In2O3 (amorphous), O atom (of a hydroxyl; neighbours In at 2.27 Å (which has 5 O), In at 2.30 Å (4 O), In at 2.31 Å (5 O); H at 0.985 Å; 0.99 Å from the defect) at an O vacancy holding two H (charge +2; as one H on metal and a hydroxyl; the missing O was bonded to 3 In; nearest metals In at 2.2 Å, In at 2.3 Å, In at 2.4 Å, In at 3.2 Å and In at 3.2 Å) by r2SCAN meta-GGA (remark: not checked against measurements; a learned potential made the glass; without the cell's charged background, about 0.2 eV higher per unit of positive charge; with the core hole its sign may differ) -> O 1s binding energy shift in the initial-state approximation, relative to the O mean in the pristine film 0.90 eV, O 1s binding energy shift without final-state effects, relative to the same atom in the absence of the defect 1.52 eV